Calculated properties

When La5AcIn2 (space group I4/mmm) is calculated with DFT-r2SCAN, the calculated band gap is 0.00 eV.
We ran DFT-HSE06 on NbSe2Br2 (space group C2/m) and found that its calculated band gap is 1.73 eV.
When CuAlSi2As4 (space group Pc) is calculated with DFT-HSE06, the calculated band gap is 1.39 eV.
We ran DD-r2SCANH with spin-orbit coupling on LiGa2SbO6 (space group Pmn21) and found that its calculated band gap is 5.71 eV.